## thermal atomic layer deposition of NiSi from Ni(CH<sub>2</sub>CHCH<sub>2</sub>)<sub>2</sub>, followed by Si<sub>2</sub>Cl<sub>6</sub> and then H<sub>2</sub>, on the mixed Ni/Si-terminated NiSi(111) surface, doses: 10 Pa for 2 s then 100 Pa for 10 s then 100 Pa for 10 s, with 5 s purges
a mean-field microkinetic model on RPBE//rev-vdW-DF2 (worse than guessing on published processes) results
remark: this model missed its lab check; growth from the precursor alone may be false; the model has no sink for the precursor's carbon, so any that stays limits growth; unlimited, CVD-like growth from an endless supply of gas, off the film's composition, with solid C favoured; the precursor alone deposits more if its residues can form a compound
net Ni growth per cycle at 400 °C: 3.6 atoms/nm²
net Si growth per cycle at 400 °C: 0.00 atoms/nm²